[DFT-r2SCAN] InGaZnO₄ in a low-density amorphous state at 4.75 g/cm³, O atom (bonded to 2 In, 1 Ga and 1 Zn; 3.53 Å from the defect) at an O vacancy (charge +2; the missing O was bonded to 3 In and 1 Ga; nearest metals In at 2.4 Å, In at 2.6 Å, Ga at 2.7 Å, In at 3.0 Å and Zn at 3.6 Å) (remark: not checked against measurements; a learned potential made the glass; the structure isn't a minimum in HSE06; includes a lasting rearrangement of the glass; without the cell's charged background, about 0.2 eV higher per unit of positive charge; with the core hole its sign may differ): initial-state oxygen 1s core-electron binding energy minus its mean value in the film without defects = 0.34 eV, initial-state O 1s core-level shift (CLS) from the same atom's binding energy in the pristine structure = 0.17 eV